First-principles data

[DFT (r2SCAN)] amorphous In-Ga-Zn oxide (In:Ga:Zn = 2:1:1), In atom (bonded to 6 O at 2.07 to 2.32 Å), defect-free, quenched sample 3 (remark: such values missed their lab check, which had only other elements; a learned potential made the glass): ¹¹⁵In C_Q = -212 MHz, quadrupolar asymmetry = 0.21
[DFT (PBEsol)] interstitial N in a stack of amorphous Al2O3 between TiN(001) electrodes with 5.2 more O per nm², 1.0 Å from the electrode's outer plane at interface 1, 8.6×10¹³ per cm² (remark: one site in one model; includes another atom's leaving its site; not checked against measurements): defect formation energy for electrons exchanged with the electrode Fermi level, with respect to N2 molecules = 1.34 eV
[rev-vdW-DF2] Mo(HCl)(NH2)Cl2 adsorbate on the mixed molybdenum/nitrogen termination of beta-Mo2N(001) (remark: some starts fell apart, so it may be short-lived): net atoms-in-molecules (AIM) charge of the adsorbate = -0.82 e, adsorption-induced work function shift Δφ for a surface area of 1.08 nm² per adsorbate = -0.39 eV, highest harmonic wavenumber of the adsorbate = 3410 cm-1
[transition-state theory on r2SCAN+rVV10] bare tungsten(110), reaction HfCl4 → HfCl3* + Cl* at a full inhibitor layer of trimethylamine (bound by NMe3 → C3H8N* + ½ H2; 3.4 per nm²), less one molecule per cell,, 1.48 nm² periodic slab, gas held at 10 Pa (remark: not checked against measurements; the inhibitors move aside, over an unknown barrier; with estimated vibrations): log10 of the reverse rate constant in s⁻¹ at 250 °C = 11.9, log10(forward TOF / s⁻¹) at 250 °C, without the back reaction = 4.1
[PBEsol ΔSCF on r2SCAN+rVV10 geometries] amorphous Al2O3 with 7.2 F atoms/nm², F atom (in F6Mo; bonded to Mo; one of 2 alike) of reacted MoF6 (turned into F6MoO (with O from the slab, on Al)), coverage = 0.90/nm2 (remark: not checked against measurements; one small patch, and a learned potential made the glass; the surface is metastable, as it has a lower form; other products may be lower; less sure, as electrons probably drifted into a level that the hole pulls down): F 1s BE shift (reference: F attached to Mo in MoF6 vapor) = -1.07 eV
[RPBE//r2SCAN+rVV10] fluorinated β-Ga2O3(010), with 11.6 F per nm², ligand transfer F* + SiCl4 → Cl* + SiFCl3, which hands Cl to a top Ga atom (originally bonded to 3 F and 2 O), 1.37 nm² cell (remark: not checked against measurements; the surface is metastable, as it has a lower form): adsorption energy before reaction (negative if bound) = 0.68 eV, energy of reaction from the isolated reactants to the adsorbed products, without desorption = 0.51 eV
[PBEsol + transition-state theory with r2SCAN vibrations] intermetallic Al8Mo3 (space group C2/m), 0.2 at% Al above stoichiometry, axes chosen so that β = 101° (remark: the same calculation in r2SCAN missed its lab check on diffusion in compounds; a lower path may exist): Ea of the net-transport (non-tracer) diffusivity of Al along b at 300 °C = 3.26 eV, log₁₀ of the b-axis Al diffusivity for net mass transport (not the tracer diffusivity) in cm²/s at 100 °C = -44.3, log₁₀ of the b-axis Al diffusivity for net mass transport (not the tracer diffusivity) in cm²/s at 300 °C = -28.9, log₁₀ of the b-axis Al diffusivity for net mass transport (not the tracer diffusivity) in cm²/s at 400 °C = -24.7
[r2SCAN with semicore states] amorphous In-Ga-Zn-O (In:Ga:Zn = 2:2:1), Ga atom (bonded to 5 O at 1.82 to 2.02 Å), sample 5, generated by quenching, no defect introduced (remark: such values missed their lab check; a learned potential made the glass): gallium-71 quadrupolar coupling C_Q = -9.5 MHz
[r2SCAN-D4//ωB97X-D3(BJ)] gaseous Ta(CF3)Cl4, name: tetrachloro(trifluoromethyl)tantalum (remark: not checked against measurements): vertical ionization energy = 10.46 eV, IP_ad = 8.87 eV, EA_v = 2.07 eV, adiabatic electron affinity Eea = 2.51 eV, anion VDE = 2.96 eV
[HSE06 on r2SCAN geometries] amorphous In-Ga-Zn oxide (In:Ga:Zn = 4:1:1), O atom (bonded to 2 In, 1 Ga and 1 Zn; 3.24 Å from the defect) at an O vacancy (charge +2; the missing O was bonded to 3 In and 1 Ga; nearest metals Ga at 2.1 Å, In at 2.5 Å, In at 2.5 Å, In at 2.6 Å and Zn at 2.8 Å) (remark: such values missed their lab check; a learned potential made the glass; the sign means little, as η is near 1): electric quadrupole coupling constant C_Q of the O-17 nucleus = -2.56 MHz
[HSE06-D3(BJ)//r2SCAN+rVV10] amorphous Si3N4 with 4.3 NH2 and 4.3 NH per nm², etch step (*N)3Si(NH2) + HF(g) + H2O(g) → (*N)3SiF + H2O(g) + NH3(g) (HF replacing NH2, with H2O as the proton's relay), at the Si that starts bonded to N at 1.72, N at 1.75, N at 1.77 and N at 1.77 Å, whose 1.72 Å bond breaks, 1.16 nm² cell (remark: not checked against measurements; its edge-sharing tetrahedra may be unusually reactive; one patch of a glass that a learned potential made; one site of one small amorphous model; the surface is metastable, as it has a lower form): overall reaction energy (isolated reactants to isolated products) = -0.95 eV, ΔE_rxn from isolated reactants to adsorbed products (before desorption) = -1.90 eV, total desorption energy of the two gaseous products = 0.95 eV
[PBEsol on rescaled r2SCAN geometries] ruthenium oxide (RuO2) (space group P42/mnm), H bound to the O vacancy (remark: not checked against measurements; run without spin, though r2SCAN would give the crystal moments): log₁₀ cv for 50% H trapping at 100 °C (cv in vacancies per host atom) = -18.0, log₁₀ cv for 50% H trapping at 400 °C (cv in vacancies per host atom) = -10.0, log₁₀ cv for 50% H trapping at 800 °C (cv in vacancies per host atom) = -6.3
[HSE06 on r2SCAN geometries] amorphous In-Ga-Zn-O (In:Ga:Zn = 2:1:2), O atom (neighbours Ga at 1.85 Å (which has 4 O), Ga at 1.87 Å (4 O), Zn at 2.09 Å (3 O); 3.16 Å from the defect) at an O vacancy (charge 0; the missing O was bonded to 1 In, 1 Ga and 2 Zn; nearest metals Zn at 1.6 Å, Ga at 1.8 Å, Zn at 1.8 Å, In at 2.9 Å and Zn at 3.4 Å) (remark: such values missed their lab check; a learned potential made the glass): electric quadrupole coupling constant C_Q of the O-17 nucleus = 5.45 MHz, quadrupolar asymmetry = 0.16
[ωB97M-V//ωB97X-D3(BJ)] the gas-phase dissociation CF3CN⁺ → CF2CN⁺ + F, parent molecule: trifluoroacetonitrile (remark: not checked against measurements): dissociation energy at 0 K = 0.91 eV
[a mean-field microkinetic model on rev-vdW-DF2 (worse than guessing on published processes)] thermal atomic layer deposition of RuAl from sequential pulses of Ru(acac)3, Al(CH3)2Cl and H2 on the Al-terminated RuAl(100) surface, doses: 10 Pa for 2 s then 100 Pa for 10 s then 100 Pa for 10 s, with 5 s purges, acac: acetylacetonate (remark: this model missed its lab check; the model has no sink for the precursor's carbon, so any that stays limits growth; saturation is unsure, as dense layers rebuild the surface; no growth of RuAl, with solid Al2O3 favoured; that may be false, as this functional puts deposition too far uphill): net Al growth per cycle at 400 °C = 0.099 atoms/nm², net Ru growth per cycle at 400 °C = 0.038 atoms/nm²
[binary-encounter-Bethe (BEB) theory on Hartree-Fock orbitals with an ωB97M-V threshold] gaseous MnH(CO)3, name: tricarbonylhydridomanganese (remark: not checked against measurements; Hartree-Fock's electronic state may differ from DFT's; a ground state's spin is unsure): total ionisation cross section σ_ion for 50 eV electrons = 9.57 Å², total ionisation cross section σ_ion for 70 eV electrons = 10.8 Å², total ionisation cross section σ_ion for 100 eV electrons = 11.1 Å², total ionisation cross section σ_ion for 200 eV electrons = 9.75 Å², total ionisation cross section σ_ion for 500 eV electrons = 6.24 Å², total ionisation cross section σ_ion for 1000 eV electrons = 3.93 Å²
[r2SCAN + T-matrix and Boltzmann transport] 4H-SiC (space group P63mc), Li on Si's site, 4H polytype, quasi-cubic (k) Si site, charge -3, no free-carrier scattering, 1e20 defects/cm³, averaged over directions (remark: this method missed its lab check on dopants that give free carriers; the defect's scattering is probably a little low): κL (300 K, defect IFC perturbation only) = 241 W/m-K
[r2SCAN+rVV10] tetragonal (P42/nmc) HfO2 co-doped with 6.25 at.% Al and 6.25 at.% Nb (cation basis), Hf28Al2Nb2O64 SQS supercell, one configuration, matched to the polar phase's (001) plane at +2% biaxial strain, own lowest-energy orientation (remark: this method missed its lab check; the tetragonal cell is distorted, and is tetragonal only on average): εr^S (static, mean) = 23.8, ε⊥ at constant strain (4-fold axis in-plane) = 27.1, smallest principal component of the clamped static dielectric tensor = 16.6, intermediate principal value of the clamped static dielectric tensor = 25.0, largest principal static relative permittivity ε^S = 29.8
[RPBE] a 4-atom Ir cluster on bare TiC(100), lowest form found, unreacted with the surface (remark: the same calculation in r2SCAN+rVV10 missed its lab check): energy per atom to break the cluster up completely into isolated adatoms on the surface = 0.83 eV, detachment energy of one atom to an isolated adatom = 0.91 eV, per-atom energy with the bulk metal as zero = 1.32 eV, binding energy per atom relative to free atoms (positive = bound) = 5.21 eV
[B3LYP-D4/C-PCM with no outer waters] aqueous [Mg(NO3)(H2O)5]⁺ ion, octahedral, singlet, ligand bound by 1 O; ligand, in any protonation state: nitrate: internuclear distance between the most positively charged H and the O bonded to it = 0.970 angstrom, zero-point energy = 361.3 kJ mol⁻¹, Mg coordination number = 6
[optB88-vdW//rev-vdW-DF2] reaction Ru(chd)(CO)3* → Ru(cyclo[CH2CHCHCHCHCH])(CO)3* + H* on Ru(0001) precovered with 3.8 NH per nm², 1.59 nm² cell, chd: 1,3-cyclohexadiene (remark: the same calculation in rev-vdW-DF2 missed its lab check on clean surfaces' barriers): Ea from the adsorbed reactant = 0.74 eV, apparent activation barrier, referenced to the gas-phase reactant = -2.26 eV, transition-state destabilization relative to the clean surface, both energies referenced to the gas (positive = less stable) = 0.60 eV
[r2SCAN-D4//PBE0-D3(BJ)] gas-phase reaction La(iPr-fmd)3 + H2O → La(OH)(iPr-fmd)2 + HiPr-fmd, iPr-fmd: N,N'-diisopropylformamidinato (remark: not checked against measurements; the saddle lies below the separated products; the reactants first form a complex; the barrier from the reactants' complex may be much higher): one-step barrier height in enthalpy at 298 K with respect to the free reactants = -69.8 kJ mol⁻¹
[r2SCAN+rVV10] initially bare Ir(111), after adsorbing 7.9 F per nm², 0.76 nm² cell: mean net atomic charge (Bader) of added F with 1 Ir neighbors = -0.51 e, mean F-Ir bond length for added fluorine bonded to 1 Ir = 1.901 angstrom
[r2SCAN ΔSCF] In-Zn-O in the amorphous phase (In:Zn at. ratio 1:2), O atom (neighbours Zn at 1.91 Å (which has 3 O), Zn at 1.92 Å (4 O), Zn at 2.05 Å (4 O), In at 2.13 Å (6 O); 2.56 Å from the defect) at an O vacancy holding one H (charge +1; as H on metal; the missing O was bonded to 2 In and 2 Zn; nearest metals Zn at 1.9 Å, In at 2.1 Å, In at 2.3 Å, Zn at 2.9 Å and Zn at 3.5 Å) (remark: not checked against measurements; a learned potential made the glass; without the cell's charged background, about 0.2 eV higher per unit of positive charge): oxygen 1s core-level binding energy minus its mean value in the film without defects = 0.32 eV
[transition-state theory on ωB97M-V//r2SCAN+rVV10] model SiOCH: methylated a-SiO2, 2.8 Si-CH3 nm⁻², 1.4 OH nm⁻², reaction C-H* + RuO4 → C-(RuO4·H)* at a full inhibitor layer of HCOOH (bound by HCOOH + OH* → CHO2* + H2O; 1.4 per nm²), 1.45 nm² periodic slab, gas held at 10 Pa (remark: not checked against measurements; its electronic state is in doubt; one patch of a glass that a learned potential made; the slab may have a lower form; with estimated vibrations): log k (base 10, k in s⁻¹) for the surface reaction from the adsorbed state at 250 °C = -0.5
[r2SCAN + SOC + Boltzmann transport with a constant mean free path] intermetallic LaPt4In (space group F-43m), r2SCAN-relaxed structure (remark: not checked against measurements): orbital contribution to the transverse MR ratio (3-axis avg., B·λ = 100 T·nm) = 1.7 %, orbital contribution to the transverse MR ratio (3-axis avg., B·λ = 1000 T·nm) = 51 %, longitudinal orbital MR ratio [ρ(B) − ρ(0)]/ρ(0) at Bℓ = 100 T nm, three-axis mean = 0.90 %, longitudinal orbital MR ratio [ρ(B) − ρ(0)]/ρ(0) at Bℓ = 1000 T nm, three-axis mean = 29 %
[DFT (LDA)] antiparallel bilayer SnSe2 sliding from AbC AcB to AbC BaC stacking, εxx = εyy = -2%, atomic planes listed from the bottom, A/B/C for anions and a/b/c for cations (remark: not checked against measurements): lattice constant (fixed at the monolayer value under this strain) = 3.696 angstrom, change in the electrostatic potential step (top vacuum minus bottom vacuum) = -56.3 mV, 2D switchable OOP polarization (half the absolute change in dipole moment per area) = 0.249 pC/m, sliding barrier ΔE = 26.00 meV per unit cell, interlayer sliding barrier per unit area = 2.198 meV Å⁻², maximum shear stress along the interlayer sliding path = 526 MPa
[HSE06 on r2SCAN+rVV10 geometries] 4H hexagonal NaTaO3, stress-free, space group Cc (remark: not checked against measurements; the 4H hexagonal cell's phonons weren't tested): calculated bandgap energy = 4.7 eV
[DFT (LDA)] 5-layer WS2 slab with the stacking sequence AbA BcB AbA BaB AcA, stacking sequence read from the bottom up, capital letters denote anions (remark: not checked against measurements; the LDA lacks long-range dispersion): Eb per interface = 12.24 meV Å⁻²
[PBE0-D3(BJ)//ωB97X-D3(BJ)] gas-phase dissociative ionization e⁻ + Sn(OtBu)4 → Sn(OtBu)3 + OtBu⁺ (rearranged) + 2 e⁻ (remark: not checked against measurements): thermochemical threshold Eth(0 K) = 9.06 eV
[RPBE//rev-vdW-DF2] SiN(CH3)2 adsorbed on Si-terminated Mo5Si3(110) (remark: the same calculation in rev-vdW-DF2 missed its lab check): energy of formation from CH4(g), NH3(g), SiH4(g) and H2(g) = 1.59 eV
[CCSD(T)//ωB97X-D3(BJ)] electron-attachment-induced cleavage of vapor-phase CF3OCF3 into neutral CF3OCF2 and the atomic fluorine anion, parent molecule: bis(trifluoromethyl) ether (remark: not checked against measurements): thermochemical threshold Eth(0 K) = 2.06 eV